Computed values

[r2SCAN meta-GGA] Ir3Ni2La (space group P6/mmm, #191), (11-21) face, no spin: work function φ = 4.33 eV
[r2SCAN+rVV10] ordered In0.5Ga0.5S (space group Cmc2_1, #36): formation enthalpy = -0.72 eV atom⁻¹
[r2SCAN meta-GGA] SnPt8 (space group P-31m, #162): magnetic moment per atom = 0.00 μB/atom
[r2SCAN meta-GGA] NaHf5Zr4Al6C12Bi2 (space group P-3m1): mean surface energy of the equilibrium morphology = 0.64 J m-2, percentage area of the main crystallographic form in the equilibrium habit = 77 %, particle flatness (Wulff model) = 6.46, elongation of the Wulff shape = 1, formation energy of a 5 nm nanoparticle = -0.579 eV atom⁻¹